## bulk GaAs (F-43m) in which 3.7% of the arsenic sites are occupied by tellurium (impurity density 8.1×10²⁰ cm⁻³), periodic array of neutral dopants, at the undoped r2SCAN lattice, no spin-orbit coupling
LAK on r²SCAN geometries results
remark: the same calculation in HSE06 missed its lab check
calculated doping-induced band gap change between the host-like band edges: 0.024 eV

## SiGe (space group F-43m) doped with C to 1.5×10²¹ cm⁻³ (6.25% substitution of Si), ordered alloy, periodic array of neutral dopants, at the undoped r2SCAN lattice, no spin-orbit coupling
TASK on r²SCAN geometries results
remark: the same calculation in HSE06 missed its lab check; other states lie between the host-like edges
calculated doping-induced band gap change between the host-like band edges: 0.008 eV

## Al-substituted In₂O₃ (Ia-3, 6.25% of the In sublattice, dopant concentration 1.9×10²¹ cm⁻³), periodic array of neutral dopants, site beside 6 O, at the undoped r2SCAN lattice, site symmetry -3, no spin-orbit coupling
HSE06 on r²SCAN geometries results
remark: this method missed its lab check; another form is close in energy, and other methods may prefer it
calculated doping-induced band gap change between the host-like band edges: 0.003 eV

## SnO₂:Cl (P42/mnm, 3.12% of the O sublattice, [Cl] = 1.7×10²¹ cm⁻³), periodic array of neutral dopants, at the undoped r2SCAN lattice, site symmetry mm2, no spin-orbit coupling
HSE06 on r²SCAN geometries results
remark: this method missed its lab check; another form is close in energy, and other methods may prefer it
calculated doping-induced band gap change between the host-like band edges: -0.157 eV

## In₂O₃ (cubic, Ia-3) with a substitutional Ti content of 9.5×10²⁰/cm³ (3.12% of In lattice sites), periodic array of neutral dopants, site beside 6 O, at the undoped r2SCAN lattice, site symmetry 2, no spin-orbit coupling
TASK on r²SCAN geometries results
remark: the same calculation in HSE06 missed its lab check; another form is close in energy, and other methods may prefer it
calculated doping-induced band gap change between the host-like band edges: 0.035 eV

## Bi-doped Ge (Fd-3m, 3.12 at.% substitutional Bi, 1.4×10²¹ cm⁻³), periodic array of neutral dopants, at the undoped r2SCAN lattice, no spin-orbit coupling, conduction band edge taken at L
r²SCAN results
remark: the same calculation in HSE06 missed its lab check; the band edge that is followed isn't the host's outermost in this method
calculated doping-induced band gap change between the host-like band edges: -0.056 eV

## InGaZnO4 (R3m) with Zr on 4% of the Ga sites (4.9×10²⁰ cm⁻³), crystal with Ga and Zn in separate layers, periodic array of neutral dopants, at the undoped r2SCAN lattice, no spin-orbit coupling
LAK on r²SCAN geometries results
remark: the same calculation in HSE06 missed its lab check
calculated doping-induced band gap change between the host-like band edges: 0.042 eV

## SnO₂:As (P42/mnm, 6.25% of the Sn sublattice, [As] = 1.7×10²¹ cm⁻³), periodic array of neutral dopants, at the undoped r2SCAN lattice, no spin-orbit coupling
HSE06 on r²SCAN geometries results
remark: this method missed its lab check
calculated doping-induced band gap change between the host-like band edges: -0.647 eV